Computed values

## ScNbPt6 [P4/mmm]
r2SCAN meta-GGA results
bulk modulus: 243 GPa

## chromium(II) iodide (CrI$_{2}$) [Cmc2$_{1}$]
r2SCAN+U+rVV10 results
elastic constant (C11): 72.4 GPa
elastic constant (C12): 10.6 GPa
elastic constant (C13): 8.0 GPa
elastic constant (C22): 28.4 GPa
elastic constant (C23): 7.1 GPa
elastic constant (C33): 23.1 GPa

## Y$_{3}$Cu$_{4}$B$_{4}$C$_{3}$ [I4/mmm]
r2SCAN meta-GGA results
mean Bader charge (Y): 1.88 e
mean Bader charge (Cu): 0.00 e
mean Bader charge (B): 0.44 e
mean Bader charge (C): -2.45 e

## HfTiInN [P-3m1]
r2SCAN meta-GGA results
plasma frequency: 3.13 eV
rms Fermi velocity: 3.69 ×10⁵ m/s
resistivity times mean free path: 21.4 ×10⁻¹⁶ Ω m²
lowest plasma frequency: 2.26 eV
highest plasma frequency: 3.48 eV
resistivity times mean free path along best axis: 17.2 ×10⁻¹⁶ Ω m²